{"compound": "InAl3P4", "space_group": "P-43m", "system": "Ni on In's site", "method": "DFT-HSE06", "remark": "further charges may be stable", "ZPL of the conduction-band-to-defect transition (initial charge state 0) [eV]": 1.68, "relaxation energy E_rel (electron capture, initial charge 0) [eV]": 0.23, "average phonon energy for electron capture in charge state 0 [meV]": 40, "emission maximum assuming radiative electron capture by a center of charge 0 [eV]": 1.45, "300 K emission peak width (FWHM) for capture of a CBM electron by the 0 charge state [eV]": 0.28}
{"compound": "t-HfO2(001)/orthorhombic strontium bismuth tantalate (100) interface", "method": "r2SCAN+rVV10", "W_sep [J m⁻²]": 1.72}
{"compound": "AgAu3Pd3", "space_group": "P63/m, #176", "system": "197Au Mössbauer parameters", "method": "DFT-r2SCAN", "Au Mössbauer ΔEQ [mm/s]": -0.24, "Vzz(Au) [×10²¹ V/m²]": -2.08, "electric field gradient asymmetry η at the gold nucleus": 0.77}
{"compound": "GaNb2Pt", "space_group": "Pmmm, #47", "method": "DFT-r2SCAN", "Vzz(Pt) [×10²¹ V/m²]": -16.4, "electric field gradient asymmetry η at the platinum nucleus": 0.86}
{"compound": "Mg2AuZn", "space_group": "Cmcm", "method": "DFT-r2SCAN", "Vzz(Au) [×10²¹ V/m²]": 5.87, "electric field gradient asymmetry η at the gold nucleus": 0.15}
{"compound": "diantimony tritelluride", "space_group": "P-3m1, #164", "method": "r2SCAN+rVV10", "Vzz(Sb) [×10²¹ V/m²]": 0.45, "electric field gradient asymmetry η at the antimony nucleus": 0.00, "magnitude of CQ(Sb) [MHz]": 5.85, "max. NQR freq. (Sb) [MHz]": 1.75}
{"compound": "Au2La3N", "space_group": "C2/c, #15", "method": "DFT-r2SCAN", "Vzz(Au) [×10²¹ V/m²]": 29.5, "electric field gradient asymmetry η at the gold nucleus": 0.14, "magnitude of CQ(Au) [MHz]": 391, "max. NQR freq. (Au) [MHz]": 196}
{"compound": "scandium orthoniobate", "space_group": "Pnc2, #30", "system": "O self-interstitial", "method": "r2SCAN with HSE06 band edges", "ZPL of the conduction-band-to-defect transition (initial charge state -1) [eV]": 2.82, "relaxation energy E_rel (electron capture, initial charge -1) [eV]": 1.80, "average phonon energy for electron capture in charge state -1 [meV]": 59, "lower limit of the Huang-Rhys parameter for electron capture at q = -1": 30.6, "classical electron capture barrier ΔEb (initial charge -1) [eV]": 0.14, "emission maximum assuming radiative electron capture by a center of charge -1 [eV]": 1.01}
{"compound": "LiGdSe2", "space_group": "R-3m", "method": "r2SCAN + spin-orbit coupling", "magnetocrystalline anisotropy energy per unit volume [MJ/m³]": 0.14, "MCA energy [meV per magnetic atom]": 0.085}
{"compound": "hafnium zirconate", "space_group": "P21, #4", "system": "Hf-on-Zr antisite defect, in the growth regime where the defect forms most readily", "method": "r2SCAN with HSE06 band edges", "remark": "further charges may be stable", "ΔHf (EF = E_VBM + Eg/2) [eV]": 0.01}
{"compound": "CoIrLa6Rh2", "space_group": "R3, #146", "method": "DFT-r2SCAN", "magnitude of CQ(Ir) [MHz]": 263, "max. NQR freq. (Ir) [MHz]": 131}
{"compound": "Cs4H6Ir", "space_group": "R-3c, #167", "method": "r2SCAN+rVV10", "Vzz(Ir) [×10²¹ V/m²]": -0.10, "electric field gradient asymmetry η at the iridium nucleus": 0.00, "magnitude of CQ(Ir) [MHz]": 1.94, "max. NQR freq. (Ir) [MHz]": 0.972}